Calculated properties

r²SCAN-D4/SMD//B3LYP-D4 gives the wet chemical oxidation of the Si-Ge bond in SiGe (cluster model SiH2(OH)-GeH3) by aqueous H2O2 (microsolvated by 3 additional H2O, c(etchant) = 1 mol/L, oxidation in multiple steps) (remark: this method missed its lab check; in ωB97M-V/SMD it lies below a neighboring minimum, so is no barrier from that side) a G_rel of the 1st TS (Si–O formation with 2-fold H transfer, 25 °C, separated reactants as reference) of 59.4 kJ mol⁻¹ and a ΔG(separated reactants → TS2) at 25 °C with 2 H transfers in TS2 of 57.0 kJ mol⁻¹.

LC-ωPBE-D3(BJ)/SMD//B3LYP-D4 predicts that the aqueous oxidation of the Si-Si bond of SiH2-SiH2 in the ring SiH2(SiH2)3 (a cluster model of amorphous silicon) by peracetic acid (microsolvated by 3 additional H2O, c(etchant) = 1 mol/L, oxidation in multiple steps) (remark: this method missed its lab check; in ωB97M-V/SMD it lies below a neighboring minimum, so is no barrier from that side) has a G_rel of the 1st TS (Si–O formation with 2-fold H transfer, 25 °C, separated reactants as reference) of 81.9 kJ mol⁻¹.

ωB97M-V/SMD//B3LYP-D4 gives Ti-N bond breaking by aqueous HBr etchant on surface-oxidized Ti nitride (surface cluster model Ti(OH)3-NHTi(OH)3) (extra explicit H2O: 3, etchant: 1 mol/L, preassociated, pathway: metal binds incoming ligand first) (remark: this method missed its lab check; the vibrations don't confirm a saddle; includes the metal's uptake of water; the metal may hold too few waters; forms with a further bridge, which can be much lower, were left out) a G(TS1) − G(separated reactants) for Ti–Br formation at 25 °C of -34.6 kJ mol⁻¹.

ωB97M-V/C-PCM//B3LYP-D4 predicts that the aqueous oxidation of the Si-H bond of Si(SiH3)(PH2)(OH)-H (a cluster model of silicon with phosphorus) by H2O2 (microsolvated by 3 additional H2O, c(etchant) = 1 mol/L, oxidation in multiple steps) (remark: this method missed its lab check; in ωB97M-V/SMD it lies below a neighboring minimum, so is no barrier from that side) has a Gibbs free energy of the first transition state (Si-O bond formation and H transfer) relative to the separated reactants at 25 °C of 75.0 kJ mol⁻¹.

ωB97M-V/C-PCM//B3LYP-D4 predicts that Si–Ge bond cleavage in SiH2(GeH3)-GeH3 (SiGe cluster model) by OH⁻ and N(CH3)4⁺ in aqueous solution (3 additional explicit water molecules, 1 M preassociated etchant, associative pathway) (remark: this method missed its lab check; a structure keeps a stray imaginary mode; the vibrations don't confirm a saddle) has a G(TS1) − G(separated reactants) for Si–O formation at 25 °C of 38.3 kJ mol⁻¹.

ωB97M-V/C-PCM//B3LYP-D4 gives the splitting of the germanium model compound GeH2(GeH3)-GeH3 at the Ge-Ge bond by the NH2O⁻ anion in water (adduct-free direct pathway, 1 M etchant, 3 added explicit waters) (remark: this method missed its lab check; no saddle was found, so a constrained structure stands in for it) a free energy of TS1 (forming Ge-O, breaking Ge-Ge) relative to isolated reactants at 25 °C of 74.0 kJ mol⁻¹.

LC-ωPBE-D3(BJ)/SMD//B3LYP-D4 predicts that the aqueous cleavage of the Si-H bond of SiH-H on an edge of a ten-atom cage cut from silicon and capped with H, as on a (100) face (a cluster model of silicon) by HF2⁻ (extra explicit waters: 3, etchant: 1 M, mechanism: associative) (remark: this method missed its lab check; a structure keeps a stray imaginary mode; the vibrations don't confirm a saddle) has a G(TS1) − G(separated reactants) for Si–F formation at 25 °C of 109.1 kJ mol⁻¹.

LC-ωPBE-D3(BJ)/SMD//B3LYP-D4 predicts that the aqueous cleavage of the Si-Si bond of SiH2(OH)-SiH2CH3 (a cluster model of carbon-doped silicon) by HF (extra explicit waters: 3, etchant: 1 M, mechanism: associative) (remark: this method missed its lab check; in ωB97M-V/SMD it lies below a neighboring minimum, so is no barrier from that side) has a G_rel of the 1st TS (Si–F formation with 2-fold H transfer, 25 °C, separated reactants as reference) of 56.5 kJ mol⁻¹.

ωB97M-V/SMD//B3LYP-D4 predicts that the aqueous cleavage of the Ge-Si bond of GeH(SiH3)F-SiH3 (a cluster model of SiGe) by HF (3 further explicit waters, etchant at 1 mol/L, associative path) (remark: this method missed its lab check; in ωB97M-V/SMD it lies below a neighboring minimum, so is no barrier from that side) has a G_rel of the 1st TS (Ge–F formation with 2-fold H transfer, 25 °C, separated reactants as reference) of 37.0 kJ mol⁻¹.

ωB97M-V/SMD//B3LYP-D4 gives the attack of aqueous F⁻, accompanied by NH4⁺, on SiO2 (modeled by the Si(OSiH3)F2-OSiH3 cluster) with rupture of the Si–O bond (3 additional explicit water molecules, 1 M preassociated etchant, associative pathway) (remark: this method missed its lab check; in ωB97M-V/SMD it lies below a neighboring minimum, so is no barrier from that side) a G(TS1) − G(separated reactants) for Si–F formation at 25 °C of 11.7 kJ mol⁻¹ and a G_rel of the 4th TS (Si–O bond-breaking step, 25 °C, separated reactants as reference) of 25.4 kJ mol⁻¹.

ωB97M-V/C-PCM//B3LYP-D4 gives Si–H bond cleavage in SiH3-H by HF in aqueous solution (extra explicit waters: 3, etchant: 1 M, mechanism: associative) (remark: this method missed its lab check; in ωB97M-V/SMD it lies below a neighboring minimum, so is no barrier from that side) a G_rel of the 1st TS (Si–F formation with 2-fold H transfer, 25 °C, separated reactants as reference) of 92.5 kJ mol⁻¹ and a ΔG‡ of TS2 (Si–H scission with H transfer, 25 °C) measured from the separated reactants of 82.7 kJ mol⁻¹.

r²SCAN-D4/SMD//B3LYP-D4 predicts that the aqueous oxidation of the Si-Ge bond of Si(GeH3)2F-GeH3 (a cluster model of SiGe) by peracetic acid (3 further explicit waters, etchant at 1 mol/L, multistep oxidation) (remark: this method missed its lab check; in ωB97M-V/SMD it lies below a neighboring minimum, so is no barrier from that side) has a Gibbs free energy of the first transition state (Si-O bond formation and H transfer) relative to the separated reactants at 25 °C of 38.8 kJ mol⁻¹.